First-principles data

compound  space group  case  functional  e²qQ/h of ²⁷Al [MHz]  atomic spin population (Voronoi partitioning) [electrons]
wurtzite AlN  P63mc  Ni on Al's site, charge -2, spin 1/2, about Cs symmetry, nucleus: Al with 4 N at 1.88 to 1.89 Å, 5.06 Å from the atom with the most spin  r2SCAN on HSE06 geometries  -0.40  0.002